Calculated properties

According to r2SCAN ΔSCF on r2SCAN+rVV10 geometries, an N atom (in C4H14N3Zr; bonded to 2 H and Zr; accepting an H bond from O) of the adsorbed product of the step O-Zr(NMe2)3* + NH3 → O-Zr(NH2)(NMe2)2* + HNMe2 (earlier: Zr(NMe2)4 binds at O-H and loses NMe2 as HNMe2) on low-cristobalite SiO2 (101) facet terminated by single silanols at 4.9/nm² (θ = 0.61 nm⁻²) (remark: its lab check passed, but had no case like this; the product may have lower forms) has a N 1s core-level binding energy (CLBE, from the surface's pre-adsorption vacuum level, aligned to one measured peak) of 403.32 eV. According to PBEsol ΔSCF on r2SCAN+rVV10 geometries, an N atom (in C6H18N3Ti; bonded to 2 C and Ti, and to W of the surface; one of 2 alike) of the adsorbed product of the step Ti(NMe2)4 → Ti(NMe2)3* + NMe2* on pristine W(110) (θ = 0.88 nm⁻²) (remark: its lab check passed, but had no case like this; the product may have lower forms) has a N 1s core-electron binding energy (CEBE) from EF on a scale anchored to one measured line of 398.61 eV. At the PBEsol ΔSCF on r2SCAN+rVV10 geometries level, a surface N atom (bonded to H and Si, and to Si of the adsorbate; donating an H bond to N; level with the adsorbate-free surface's top heavy atom) beside the adsorbed product of the step N-SiH2I* + NH3 → N-SiH2(NH2)* + HI (earlier: SiH2I2 binds at N-H and loses I as HI) on (0001)-oriented β-Si3N4 with surface concentrations of 6.0 × 10¹⁴ NH2/cm² and 6.0 × 10¹⁴ NH/cm² (θ = 0.67 nm⁻²) (remark: its lab check passed, but had no case like this; the product may have lower forms) shows a N 1s core-level binding energy (CLBE, from the surface's pre-adsorption vacuum level, aligned to one measured peak) of 401.56 eV and a N 1s binding energy shift relative to the substrate peak of 1.01 eV. At the RPBE ΔSCF on r2SCAN+rVV10 geometries level, an N atom (bonded to H, C and N; donating an H bond to O) of intact adsorbed 1,2,4-triazole on Ru(0001)-p(2×2)-O (θ = 1/4, hcp sites) (θ = 0.99 nm⁻²) (remark: its lab check passed, but had no case like this) shows a N 1s core-electron binding energy (CEBE) from EF on a scale anchored to one measured line of 400.76 eV.